Compound & Space group & Functional & Remark & Maximum zone-center phonon frequency (no LO-TO splitting) [cm⁻¹] \\
\hline
Nb$_4$Rh & I4/m, tetragonal & HISS & without LO-TO splitting & 262 \\